Sr_i in amorphous Si3N4 (most stable site in each amorphous cell, cell-averaged) was studied in DD-PBE0 on r2SCAN geometries (remark: not checked against measurements; a learned potential made the glass; the guest binds to a flaw of the glass in some cells; a charge between them is left out, as it didn't stay on the guest), where its transition level above valence band (+2/0) equals 2.36 eV.